Computed values

Within PBE0, YScAl2N4 (Pmm2, orthorhombic) (-2.25% biaxial strain in (100), no Poisson relaxation) is found to have a computed band gap of 2.57 eV.

In the lab, GeBi2Te4 (R-3m) shows an optical gap of 0.23 eV (298 K). GeBi2Te4 (R-3m, rhombohedral) was studied in rVV10, where its computed band gap equals 0.50 eV.